Crystal	Symmetry	Functional	Result
CH6CaN2O10Re2	P-1	r²SCAN+rVV10	hole effective mass m_h* at 15° to the [11̄0] axis 32 m_e
RbBiSnS₃	No. 11	r²SCAN+rVV10	effective hole mass along a direction tilted 3° from the c axis 0.77 m_e; hole effective mass along [010] 1.5 m_e; m_h* (3° from a*) 15 m_e
Mg₂HF₃	No. 38	r2SCAN	effective mass of holes in the a direction 0.80 m_e; c-axis hole effective mass 3.6 m_e; hole effective mass along [010] 4.3 m_e
Pm₃MgAlS₇	No. 173	r2SCAN	valence-band hole effective mass within the ab plane 0.97 m_e; c-axis hole effective mass 1.6 m_e
C₂₄H₁₈Cl₄Mn₂N₁₂	No. 2	r²SCAN+rVV10	hole effective mass at 29° from the normal to the ac plane 15 m_e; hole effective mass m_h* at 17° to the [11̄1] axis 34 m_e
NaAgCuF5	C2/c	r2SCAN	hole effective mass along [010] 2.4 m_e; hole effective mass at 15° from the normal to the ab plane 5.2 m_e; m_h* (15° from a) 15 m_e
NaClF₆	No. 12	r2SCAN	hole effective mass along [010] 7.5 m_e; m_h* (3° from a) 22 m_e; hole effective mass at 3° from the normal to the ab plane 37 m_e
C16H20N6O8Zn	P-1	r²SCAN+rVV10	hole effective mass m_h* at 3° to the [101̄] axis 11 m_e; effective hole mass along a direction 9 degrees from the crystallographic b axis 36 m_e
BaAg₂SiTeS₃	No. 8	r²SCAN+rVV10	hole effective mass m_h* at 13° to the [101] axis 0.38 m_e; hole effective mass along [010] 0.49 m_e; hole effective mass m_h* at 5° to the [101̄] axis 0.79 m_e
ZnPt(CN)4	P42/mcm	r2SCAN	valence-band hole effective mass within the ab plane 17 m_e
Na₂CaP₂S₆·8H₂O	No. 15	r²SCAN+rVV10	effective mass of holes in the [101] direction 3.6 m_e; hole effective mass m_h* at 2° to the [101̄] axis 12 m_e; hole effective mass along [010] 20 m_e
Ba2CuPaS5	Cmc21	r²SCAN+rVV10	c-axis hole effective mass 0.91 m_e; effective mass of holes in the a direction 1.0 m_e
Na₂CeMnS₄	No. 74	r2SCAN	effective mass of holes in the a direction 0.73 m_e; hole effective mass along [010] 1.7 m_e
SrCuN	No. 15	r2SCAN	m_h* (3° from a*) 1.3 m_e; effective hole mass along a direction tilted 3° from the c axis 3.3 m_e; hole effective mass along [010] 5.3 m_e
TlCaVO₄	No. 11	r²SCAN+rVV10	effective hole mass along a direction tilted 16° from the c axis 0.95 m_e; m_h* (16° from a*) 1.5 m_e; hole effective mass along [010] 2.7 m_e
SrGe₂F₁₁	No. 46	r2SCAN	effective mass of holes in the a direction 2.5 m_e; c-axis hole effective mass 9.1 m_e; hole effective mass along [010] 9.2 m_e
UVO5	Pbcm	r²SCAN+U	effective mass of holes in the a direction 46 m_e
NaCdCl3	R-3	r²SCAN+rVV10	valence-band hole effective mass within the ab plane 3.7 m_e; c-axis hole effective mass 11 m_e
BaCo2Sn2O7	C2/m	r²SCAN+U	effective hole mass along a direction tilted 13° from the c axis 4.6 m_e; hole effective mass along [010] 8.4 m_e; m_h* (13° from a*) 16 m_e
Cs₂La₁₀Co₂I₁₇	No. 12	r²SCAN+rVV10	hole effective mass along [010] 2.7 m_e; effective mass of holes in the a direction 4.7 m_e
BaSnF6	R-3	r2SCAN	valence-band hole effective mass within the ab plane 14 m_e; c-axis hole effective mass 30 m_e
Y₂Cr₂O₇	No. 88	r²SCAN+U	valence-band hole effective mass within the ab plane 2.6 m_e; c-axis hole effective mass 7.0 m_e
Rb3K3Te2S4	P-62m	r²SCAN+rVV10	valence-band hole effective mass within the ab plane 7.8 m_e; c-axis hole effective mass 0.62 m_e
C₁₃H₁₈N₂O₅	No. 4	r²SCAN+rVV10	hole effective mass m_h* at 2° to the [101̄] axis 28 m_e
K₂WOCl₅	No. 107	r²SCAN+U+rVV10	valence-band hole effective mass within the ab plane 5.5 m_e
Rb6Au2Br3Cl	C2/m	r²SCAN+rVV10	hole effective mass along [010] 1.8 m_e; effective mass of holes in the a direction 42 m_e
AuSbSe₃	No. 12	r²SCAN+rVV10	effective hole mass along a direction tilted 9° from the c axis 0.23 m_e; hole effective mass along [010] 0.60 m_e; m_h* (9° from a*) 1.4 m_e
CsMn₃O₆	No. 12	r²SCAN+U	effective mass of holes in the a direction 2.6 m_e; hole effective mass along [010] 31 m_e
CaHf(AsO₄)₂	No. 119	r2SCAN	valence-band hole effective mass within the ab plane 2.8 m_e; c-axis hole effective mass 6.2 m_e
AuS	No. 12	r²SCAN+rVV10	m_h* (33° from a*) 0.41 m_e; hole effective mass along [010] 0.87 m_e; effective hole mass along a direction tilted 33° from the c axis 1.5 m_e
CeNpS₄	No. 123	r2SCAN	valence-band hole effective mass within the ab plane 2.4 m_e; c-axis hole effective mass 3.1 m_e
RbLiZrBr₆	No. 163	r²SCAN+rVV10	valence-band hole effective mass within the ab plane 6.2 m_e; c-axis hole effective mass 35 m_e